1. Rb<sub>3</sub>VBr<sub>3</sub>Cl<sub>2</sub> (space group P6<sub>3</sub>/mcm): r2SCAN+U net spin moment 0.0 Bohr magnetons per atom
2. Sc<sub>5</sub>RhGe<sub>3</sub> (space group P6<sub>3</sub>/mcm): GGA-PBE net spin moment 0.0 Bohr magnetons per atom
3. KAgC2O5 (space group P-1): r2SCANh net spin moment 0.0 Bohr magnetons per atom
4. bismuth zinc titanate (space group P4mm): HSE06+D3 net spin moment 0.0 Bohr magnetons per atom
5. tetragonal rutile tin dioxide: r2SCANh net spin moment 0.0 Bohr magnetons per atom
6. Re<sub>3</sub>S<sub>2</sub>I<sub>3</sub>Br<sub>2</sub> (space group P-1): GGA-PBE net spin moment 0.0 Bohr magnetons per atom
7. GdRhP (space group I41md): r²SCAN (remark: the magnetic order is undecided) net spin moment 0.0 Bohr magnetons per atom
8. KCu2NbSe4 (space group Ama2): r2SCAN+rVV10 net spin moment 0.0 Bohr magnetons per atom
9. LuAlF<sub>6</sub> (space group Fm-3m): PBE0 net spin moment 0.0 Bohr magnetons per atom
10. La2Pt3Al (space group R-3m): GGA-PBE net spin moment 0.0 Bohr magnetons per atom
11. rock-salt BaO (space group Fm-3m): r2SCANh net spin moment 0.0 Bohr magnetons per atom
12. Na2NiGaF7 (space group Imma): r2SCAN+U net spin moment 0.0 Bohr magnetons per atom
13. lanthanum diantimonide (space group C2/m): r²SCAN net spin moment 0.0 Bohr magnetons per atom
14. C15b LuMgNi<sub>4</sub>: r²SCAN net spin moment 0.0 Bohr magnetons per atom
15. Th2Zn17 (space group R-3m): r²SCAN net spin moment 0.0 Bohr magnetons per atom
16. MgZn2Be2Se5 (space group C2): r2SCANh net spin moment 0.0 Bohr magnetons per atom
17. ZrSe3 (space group P21/m): r2SCAN+rVV10 net spin moment 0.0 Bohr magnetons per atom
18. CuSe<sub>3</sub>Br (space group Pmna): GGA-PBE net spin moment 0.0 Bohr magnetons per atom
19. Mn<sub>2</sub>Rh<sub>4</sub>AlSi (space group R-3m): r²SCAN net spin moment 1.1 Bohr magnetons per atom
20. Mg2CO4 (space group Fd-3m): r²SCAN net spin moment 0.0 Bohr magnetons per atom
21. BaCuBS3 (space group P21/c): r²SCAN net spin moment 0.0 Bohr magnetons per atom
22. GdYPb (space group P6<sub>3</sub>/mmc): r²SCAN net spin moment 3.0 Bohr magnetons per atom
23. Mg2AlTaO6 (space group R3): HSE net spin moment 0.0 Bohr magnetons per atom
24. MgBeSiO<sub>4</sub> (space group I-4): GGA-PBE net spin moment 0.0 Bohr magnetons per atom
25. CsRbNb<sub>2</sub>O<sub>6</sub> (space group Amm2): r2SCAN+rVV10 net spin moment 0.0 Bohr magnetons per atom
26. Ba<sub>2</sub>LuBeO<sub>3</sub>(BO<sub>3</sub>) (space group Cm): r²SCAN net spin moment 0.0 Bohr magnetons per atom
27. CsAgS (space group Cmcm): r2SCAN+rVV10 net spin moment 0.0 Bohr magnetons per atom
28. alpha-Sm (space group R-3m): optB86b-vdW (remark: 4f moments left out) net spin moment 0.0 Bohr magnetons per atom
29. LiAg2VS4 (space group I-4): r²SCAN net spin moment 0.0 Bohr magnetons per atom
30. SiB13N (space group R3m): GGA-PBE net spin moment 0.0 Bohr magnetons per atom
31. hexagonal lithium zinc boride (Li7ZnB2) (space group P-6): GGA-PBE net spin moment 0.0 Bohr magnetons per atom
32. Co2GeO4 (space group Fd-3m): HSE net spin moment 0.9 Bohr magnetons per atom